crystal, symmetry, system, theory, remark, result
reaction Sc(MeCp)2* → Sc(MeCp)* + (MeCp)* on Sc/Si-terminated ScSi(010) (axes c < a < b), -, -, RPBE//rev-vdW-DF2, a much lower path may exist; DFT didn't follow the whole path, activation energy from the adsorbed reactant 1.29 eV
niobium mononitride (NbN), No. 187, "vacancy-mediated Os diffusion, Nb-site substitutional–vacancy pair, vacancy also on the Nb site", DFT (r2SCAN), not checked against measurements, solute–vacancy binding enthalpy at 0 K (positive when the pair is bound) 1.34 eV
diamond-cubic germanium, No. 227, "S–B complex (S_Ge–B_Ge), N↑ − N↓ equivalent to 0 μB at q = +1 and 1 μB at q = 0", DD-r2SCAN, "from an extrapolated curve; such barriers missed their lab check, and real ones can be far lower", "height of the crossing point above the initial-state minimum in the configuration coordinate diagram, hole capture at q = 0 0.00 eV"
amorphous ZnSnO3, -, "one H2O molecule, at one cell's lowest site, centred 2.42 Å from the nearest atom of the undisturbed glass, closest contact H to O 1.71 Å", PBE0-D3(BJ) on r2SCAN+rVV10 geometries, "not checked against measurements; a learned potential made the glass; for the intact gas, which may also react with the glass; the energy may include a settling of the glass; a lower site may be missing", "incorporation energy E_inc (free-gas reference, negative means bound) -0.35 eV"
amorphous indium-zinc oxide (1:2 In:Zn), -, "O atom (neighbours Zn at 2.04 Å (which has 4 O), In at 2.06 Å (4 O), In at 2.13 Å (4 O); 1.87 Å from the defect) at an O vacancy (charge +2; the missing O was bonded to 4 In; nearest metals In at 2.1 Å, In at 2.2 Å, In at 2.4 Å, In at 2.8 Å and Zn at 3.0 Å), spectral broadening 1 eV, measured ZnO peak used as the energy calibration standard", LAK with a full core hole on r2SCAN geometries, such values missed their lab check; a learned potential made the glass; includes a lasting rearrangement of the glass, rising-edge energy at 0.25 Mb in the O K-edge absorption spectrum 531.09 eV; normalized first moment of the O K-edge XAS spectrum over 528–548 eV 538.34 eV; O K-edge XAS peak position (1st of 3 peaks) 532.3 eV; energy of the 2nd of 3 maxima in the oxygen K-edge X-ray absorption spectrum 537.0 eV; position of the 3rd of 3 oxygen K-edge X-ray absorption peaks 545.5 eV
HCOOH* dissociation into HCO* and OH* on Pt(111), -, -, r2SCAN+rVV10//rev-vdW-DF2, not checked against measurements, "surface reaction energy ΔE, each adsorbate in its own cell 0.58 eV"
"bare θ-TaN(0001), ending in Ta", -, "O atom (in C6MoO6; bonded to C, and to 3 Ta of the surface; one of 2 alike) of reacted Mo(CO)6 (split into C5MoO5 (on Ta) and CO (on Ta)), areal coverage of 1.12 per square nanometer", r2SCAN+rVV10, "the surface is metastable, as it has a lower form; other products may be lower", d_O-C 1.45 Å; closest O–Ta contact distance to the surface 2.15 Å; distance from O to the farthest surface Ta atom bonded to it 2.31 Å; height above the topmost non-hydrogen atom of the adsorbate-free surface 1.4 Å
polar Pca2₁ phase of HfO2 with 6.25 cat.% Mg and 6.25 cat.% Mo, -, "zero external stress, single Hf28Mg2Mo2O64 SQS cell, concerted ferroelectric switching via tetragonal geometry", DFT (r2SCAN), not checked against measurements; the tetragonal structure is distorted, barrier height for polarization switching 46.7 meV per formula unit; end-point energy difference of the switching path (final minus initial) at fixed dopant arrangement -1.6 meV per formula unit; half the switched polarization along c 51.1 μC/cm2
"La2O3(0001) (hexagonal, hydroxylated, 10.0 OH/nm²)", -, "surface O atom (bonded to H and 2 La; accepting an H bond from O; 0.2 Å above the adsorbate-free surface's top heavy atom) beside intact adsorbed HCOOH, areal coverage of 0.83 per square nanometer", r2SCAN+rVV10, "one of several forms of this termination; the surface is metastable, as it has a lower form; at best metastable, as a reacted form is lower; a bond of the surface opens", d_O-H 0.96 Å; shortest O–La bond 2.47 Å; max. O-La bond distance 2.63 Å; r(H···A) as hydrogen-bond acceptor from O–H 1.73 Å
amorphous gallium-zinc oxide (1:1 Ga:Zn), -, "Zn atom (bonded to 4 O at 1.85 to 2.41 Å), defect-free quenched configuration #8", r2SCAN with semicore states, such values missed their lab check; a learned potential made the glass, C_Q(⁶⁷Zn) 42.5 MHz
ordered Mg0.125Zn0.875Se, No. 216, "substitutional Pt impurity at the Mg site, atomically ordered alloy", r2SCAN with HSE06 band edges, a charge may not be stable, highest stable defect charge state 2 e; lower limit of the stable charge states -2 e
ruthenium metal (Ru), No. 194, "randomly distributed substitutional S on Ru sites, N_defects/N_sites = 3.1/100", DFT (PBEsol), -, "g(E_F), electronic density of states per atom at the Fermi level 0.82 states/(eV atom)"
amorphous gallium-zinc oxide (5:1 Ga:Zn), -, "Zn atom (bonded to 4 O; 2.64 Å from the defect) at interstitial H (charge +1; as a hydroxyl; nearest metals Ga at 2.3 Å, Ga at 2.4 Å, Ga at 2.6 Å, Zn at 2.6 Å and Ga at 3.1 Å)", DFT (r2SCAN), such values missed their lab check; a learned potential made the glass, C_Q(⁶⁷Zn) -26.5 MHz; η_Q 0.71
Cu segregated at the Σ5 (210)[001] symmetric tilt grain boundary in bcc W, -, "ground-state solute position, one solute per 0.90 nm² of boundary", DFT (r2SCAN), -, shortest Cu-W distance from the solute 2.47 Å; Bader charge of the Cu solute -0.60 e; V_Vor(Cu solute) 14.3 Å³
"fluorinated monoclinic HfO2(-111), with 18.3 F per nm²", -, "Al atom (bonded to O and 2 C, and to F of the surface) of intact adsorbed AlMe2(OiPr), coverage 0.76 per nm²", r2SCAN ΔSCF on r2SCAN+rVV10 geometries, "not checked against measurements; the surface is metastable, as it has a lower form; a bond of the surface opens", ΔBE(Al 2p3/2) vs. Al bonded to O and 2 C in AlMe2(OiPr) gas 0.86 eV; initial-state part of the Al 2p3/2 shift (relative to Al bonded to O and 2 C in gaseous AlMe2(OiPr)) 1.79 eV; screening contribution to the Al 2p3/2 CLS vs. Al bonded to O and 2 C in gas-phase Me2AlOiPr -0.93 eV
W substitution for Si at the (114)[1-10] symmetric tilt GB in C11b-type MoSi2, -, "ground-state solute position, one solute per 0.81 nm² of boundary", DFT (r2SCAN), -, shortest W-Si distance from the solute 2.31 Å; shortest W-Mo distance from the solute 2.64 Å; Bader charge of the W solute -0.12 e; V_Vor(W solute) 13.8 Å³